Task: estimate the PBEsol result for Ba2N2H [C2/c] (remark: without LO-TO splitting).
Answer: ω_max(Γ) 1333 cm^-1

Q: What does PET-MAD-S 1.6 (machine-learned potential) give for Ca3Hf2ZrSb6 [Cm]?
A: The Voigt–Reuss–Hill shear modulus is 31.74 GPa, the Hill Young's modulus E_H is 80.41 GPa, the maximum phonon frequency at Γ (simulation cell) is 193.0 cm^-1, the energy of mixing ΔE_mix (reference states: CaZrSb2 and CaHfSb2, both in space group R3m) is 0.319 meV atom⁻¹, the ν (Hill average) is 0.267 and the longitudinal sound velocity v_l (polycrystalline) is 3.968 km s⁻¹.

Q: What does HSE06 give for ZrCoZnIn [F-43m]?
A: The V/N is 16 Å³/atom.

Q: What does r2SCAN+rVV10 give for BaCaZnMg [F-43m]?
A: The density of states N(E) averaged over approximately E_F ± 0.2 eV is 0.854 states/eV per atom and the Fermi-surface average of v_F is 3.798 10⁵ m/s.

Task: estimate the r2SCAN result for Mo7Ir [Pm-3].
Answer: density 11.52 g cm⁻³, mean distance to the closest neighbouring atom 2.567 Å, unit-cell edge length a 4.993 Å and average Mo-site bond length (first coordination sphere) 2.888 Å

Q: What does r2SCAN+SOC give for BaPtSi3 [I4mm]?
A: The density of states N(E) averaged over approximately E_F ± 0.4 eV is 0.312 states/eV per atom.

Task: estimate the HSE12 result for ScWV4 [F-43m].
Answer: wavenumber of the lowest-lying optical phonon at the Brillouin zone centre (negative if imaginary) -262.0 cm^-1

Task: estimate the HSE06 result for LaLuCu2O2S2 [P4mm].
Answer: wavenumber of the lowest-lying optical phonon at the Brillouin zone centre (negative if imaginary) 44.87 cm^-1

Task: estimate the PBEsol result for MoAgPt [I4mm].
Answer: room-temperature resistivity 16 μΩ·cm

Q: What does r2SCAN give for Ga4AlBN6 [R3]?
A: The unit-cell edge length a is 5.314 Å, the cell parameter along the c axis is 14.96 Å, the density is 5.456 g cm⁻³, the mean distance to the closest neighbouring atom is 1.781 Å, the minimum first-shell coordination distance d_min of B is 1.645 Å and the distance from B to its farthest first-shell neighbor is 1.661 Å.

In the lab, B (phase not stated) at ambient pressure shows a shear modulus of 201 GPa (ceramic, ultrasonic velocity) and a Young's modulus of 400 GPa (fiber, tensile).
Task: estimate the r2SCAN result for alpha-B (at 10 GPa).
Answer: Voigt–Reuss–Hill shear modulus 228.9 GPa, Hill Young's modulus E_H 527.4 GPa, elastic tensor component C11 539.2 GPa, elastic tensor component C12 134.8 GPa and elastic tensor component C13 59.62 GPa

Task: estimate the PET-OMat-S+D3(BJ) (machine-learned potential) result for SrGaAs [P3m1].
Answer: formation energy from the elements -0.7 eV per atom

Q: What does r2SCAN give for ScAlN2 [P3m1] (remark: without LO-TO splitting)?
A: The ω_max(Γ) is 774 cm^-1.

Experiment gives MnAu4 (I4/m) an ordered moment of 4.15 μB (for Mn, ordered alloy).
Task: estimate the PBEsol result for MnAu4 [I4/m].
Answer: density of states N(E) averaged over approximately E_F ± 0.2 eV 0.310 states/eV per atom, electron spin polarization in an energy window around E_F -3.52 % and maximum spin magnetic moment on a single atom 3.993 μB

Task: estimate the v2-sregTM result for Ta3V3N4 [P4mm].
Answer: density of states N(E) averaged over approximately E_F ± 0.2 eV 0.441 states/eV per atom

Task: estimate the SevenNet-l3i5 (machine-learned potential) result for AgNi7 [P4/mmm].
Answer: V/N 12 Å³/atom